NbWTe4 (P-6m2) by LAK -> density of electronic states g(E) within roughly 0.2 eV on either side of the Fermi level 0.501 states/eV per atom
Ag3Pt (Pm-3m) by DFT (PBEsol) -> density of electronic states g(E) within roughly 0.2 eV on either side of the Fermi level 0.299 states/eV per atom, mean Fermi speed 8.209 10⁵ m/s
TaNiSi2 (P4/mmm) by DFT (PBEsol) -> density of electronic states g(E) within roughly 0.2 eV on either side of the Fermi level 0.622 states/eV per atom
InAuO (Cmme) by PBE+D3 -> density of electronic states g(E) within roughly 0.2 eV on either side of the Fermi level 0.074 states/eV per atom